Simulation summary

Y3Mn2Co4 (I41/amd), (103) surface; RPBE (remark: on (103), with the saddle 1.04 eV below the gas); RPBE activation energy for N$_{2}$ dissociation from the gas phase: 0.00 eV